First-principles data

Q: What does HSE06 give for Ag1 Cr4 Ga1 S8 (space group F-43m, no. 216)?
A: The calculated lowest direct bandgap is 1.81 eV.